At the ωB97M-V/SMD//B3LYP-D4 level, the first transition state in the aqueous cleavage of the Si-Si bond of Si(OH)F-Si on an edge of a ten-atom cage cut from silicon and capped with H, as on a (100) face (a cluster model of silicon) by water (helped by NH3) (3 further explicit waters, etchant at 1 mol/L, associative path; at this point: Si-O forms and H transfer) shows a Si-Si Wiberg bond order (bond to the leaving group) of 0.91, an intrinsic atomic orbital charge on the central Si of 1.15 e, an intrinsic atomic orbital charge on the leaving Si of -0.01 e and a Si-O Wiberg bond order (forming bond) of 0.26.

At the TASK on r2SCAN geometries level, Sb-site-doped GaSb (F-43m) with 5.5×10²⁰ Bi atoms per cm³ (3.12% of that sublattice) (periodic impurity array (q = 0), undoped r2SCAN+rVV10 latt. params., w/o SOC) (remark: not checked against measurements) shows a shift of the valence band edge on doping (aligned at the host's cores) of 0.021 eV, a spectral weight kept by the valence band edge of 100 %, a share of the valence band edge on Bi of 2.7 %, a shift of the conduction band edge on doping (aligned at the host's cores) of -0.026 eV, a spectral weight kept by the conduction band edge of 100 % and a share of the conduction band edge on Bi of 2.3 %.

According to r2SCAN on HSE06 geometries, a complex of a substitutional gallium impurity and a chromium interstitial in diamond cubic silicon (Fd-3m) (charge +1, spin 2, about Cs symmetry, nucleus: Cr with 1 Ga at 2.46 Å and 9 Si at 2.52 to 2.82 Å, part of the defect and with the most spin) (remark: transition-metal guests' couplings missed their lab check; the orbital term is left out, and may be large; in a test radical the isotropic part was over 25% off the all-electron value) has an isotropic ⁵³Cr hyperfine coupling a of 6.92 MHz and an axial ⁵³Cr hyperfine coupling b (A∥ = a + 2b) of -2.29 MHz.

According to r2SCAN on HSE06 geometries, Ti on La's site in hexagonal La2O3 (P-3m1) (charge +2, spin 1/2, about Cs symmetry, nucleus: La with 7 O at 2.35 to 2.83 Å, 4.98 Å from the atom with the most spin, mean of 2 alike) has a net spin on the atom (in its Voronoi cell) of 0.000 electrons.

At the r2SCAN-D4/SMD//B3LYP-D4 level, aqueous-phase Si–N bond scission by H<sub>3</sub>PO<sub>4</sub> + H<sub>3</sub>O⁺ in the SiCN model cluster Si(CH<sub>3</sub>)(OH)<sub>2</sub>-NHSiH<sub>3</sub> (1 M pre-complexed etchant, +3 explicit H2O, associative route) (remark: this method missed its lab check; ωB97M-V's Si-N barriers are far below those from measured etch rates) shows a Gibbs energy barrier at 25 °C (largest rise from the reactants or any minimum reached first) of 38.6 kJ/mol and a log10 of the Eyring rate per bond in s⁻¹ (25 °C, 1 mol/L of preassociated etchant) of 6.0.

According to HSEsol, a complex of an aluminum atom occupying a silicon lattice site and a magnesium atom occupying a silicon lattice site in β-silicon nitride (minimum-energy configuration at every charge state) (remark: not checked against measurements) has a transition level above valence band (0/-1) of 0.48 eV, a pressure coefficient of the transition level's height above the valence band (0/-1) of 1 meV/GPa and a pressure coefficient of the transition level's depth below the conduction band (0/-1) of 13 meV/GPa.

At the RPBE//r2SCAN+rVV10 level, the ligand transfer F* + AlCl(CH3)2 → CH3* + AlFCl(CH3), which hands CH3 to a top Sc atom (originally bonded to 5 F; already with 1 CH3 in place of as many F) on ScF<sub>3</sub>(100) at its fivefold site (1.62 nm² surface cell) (remark: not checked against measurements; other bonds change too; the product has a lower form) shows a reaction energy (from the separated reactants to the separated products) of 1.67 eV and a desorption energy of the gaseous product of 0.95 eV.

According to DD-PBE0 on HSE06 geometries, a complex of a silicon atom occupying an arsenic lattice site and a gallium vacancy in ZB gallium arsenide (charge -1, spin 1/2, about Cs symmetry, nucleus: As with 3 Ga at 2.46 Å, with the most spin) (remark: this charge is never the stable one) has a quadrupole coupling eQVzz/h of ⁷⁵As of 105 MHz and a net spin on the atom (in its Voronoi cell) of 0.512 electrons.